First-principles data

Cleavage through a sheet of Ir on Cu sites in the (100) plane of Cu in Fm-3m (3.92 Ir per nm² or 1 per 4 primitive cells of the plane, neutral cell, cut between atomic planes 1.79 Å apart) was studied in r2SCAN+rVV10 on r2SCAN geometries (remark: not checked against measurements), where its relaxed work of separation (both faces together) equals 4.47 J/m².
Within r2SCAN+rVV10 on r2SCAN geometries, cleavage through a sheet of Ca on Ir sites in the (111) plane of cubic Ir in No. 225 (3.91 Ca atoms/nm² (1 per 4 primitive surface cells), charge-neutral supercell, cleaved between atomic layers 2.22 Å apart) (remark: not checked against measurements) is found to have a relaxed work of separation (both faces together) of 4.51 J/m².
Cleavage through a sheet of interstitial H in the (111) plane of Rh in Fm-3m (8.0 H per nm² or 1 per 2 primitive cells of the plane, neutral cell, cut between atomic planes 2.19 Å apart) was studied in RPBE on rescaled r2SCAN geometries (remark: not checked against measurements), where its relaxed work of separation (both faces together) equals 2.76 J/m².
Cleavage on the (210) plane of cubic NaCl in No. 225 (stepped cut, 5.60 × 12.52 Å cell) was studied in r2SCAN+rVV10 on r2SCAN geometries (remark: not checked against measurements), where its relaxed work of separation (both faces together, for the lowest structure found in r2SCAN) equals 0.761 J/m².